compound & case & theory & remark & result \\
\hline
low-cristobalite SiO$_{2}$(101) carrying 4.9 single (Q³) SiOH groups per 100 Å² & reaction O-SiHCl2* + N2O → O-SiCl2(OH)* + N2 (oxidant's insertion; following O-H* + SiHCl3 → O-SiHCl2* + HCl; the grafted Si is bonded to one O of the surface), A$_{cell}$ = 1.63 nm² & HSE06-D3(BJ)//r²SCAN+rVV10 & not checked against measurements & activation energy E$_{a}$ measured from the adsorbed state 2.19 eV; energy of the activated complex with the isolated reactants taken as zero 1.92 eV; E(TS) − E(adsorbed products) 5.97 eV; overall energy barrier including desorption (largest rise from any state to a subsequent one) 2.19 eV \\
TiSi$_{2}$O$_{6}$ with an amorphous structure & reaction Si-O + H2O → Si-OH + H-O of one molecule with one Si-O bond, arithmetic mean across 3 typical bonds & rev-vdW-DF2 on r²SCAN+rVV10 geometries & barely checked against measurements; a learned potential made the glass; probably about 0.2 eV too low, to judge by coupled cluster on molecules; the search is unsure in glasses with a metal; at some sites the attacked bond doesn't fully break; at some sites a higher saddle may lie on the way; at some sites it includes the molecule's move from another atom, where it may react more easily & ΔE‡ relative to the molecule's lowest minimum beside the bond 1.63 eV \\
GaAs(110) passivated with OH on Ga and H on As, one on each top-layer atom & reaction O-H* + AlMe3 → O-AlMe2* + CH4 (first ligand exchange), in-plane supercell area 1.35 nm² & RPBE//r²SCAN+rVV10 & r2SCAN+rVV10 missed its lab check on barriers & E$_{a}$ from the adsorbed state 0.66 eV; ΔE‡ measured from the infinitely separated reactants 0.20 eV; reverse activation barrier measured from the adsorbed final state 1.99 eV \\
hydrogen-passivated Si(100)-2×1 surface with one H bonded to each dimer Si atom & reaction Si-H* + WCl5 → Si-WCl4* + HCl (ligand exchange on a hydrogen-ended surface), A$_{cell}$ = 1.18 nm² & r²SCAN+rVV10 & not checked against measurements & activation energy E$_{a}$ measured from the adsorbed state 1.04 eV; energy of the activated complex with the isolated reactants taken as zero 0.24 eV; E(TS) − E(adsorbed products) 0.32 eV; overall energy barrier including desorption (largest rise from any state to a subsequent one) 1.04 eV \\